Computed values

When montroydite (HgO) in Pnma (-0.8% uniaxial strain along [010]) is calculated with r²SCAN+D3(BJ), the optical transition energy (median) is 5.699 eV, the strain energy is 0.224 meV per atom and the σ (uniaxial, tension positive) is -0.409 GPa.
When Ti2Pt2S3Se5 in Pm is calculated with SCAN, the optical transition energy (median) is 2.215 eV.
When AlO3Sc perovskite is calculated with PBEsol, the optical transition energy (median) is 8.232 eV.
We ran HSE06 on Ag2S3SeSnSr in P21 and found that its optical transition energy (median) is 5.989 eV.
We ran PBEsol on O6Pb2WZn in I4/m and found that its optical transition energy (median) is 5.289 eV.
When HfS3Se5Sn3 in P3m1 (ε_biax = +1% in the (0001) plane) is calculated with rev-vdW-DF2, the optical transition energy (median) is 3.699 eV, the strain energy is 1.886 meV per atom and the direction-averaged in-plane stress σip (positive for tension) is 1.239 GPa.
We ran rSCAN on cubic KNbO3 (uniaxial strain ε = +2% along [001]) and found that its optical transition energy (median) is 5.456 eV.
When Mg2HgZnS4 in Cm (+3% biaxial strain in the (010) plane) is calculated with r²SCAN, the optical transition energy (median) is 6.405 eV, the strain energy is 13.32 meV per atom and the direction-averaged in-plane stress σip (positive for tension) is 3.195 GPa.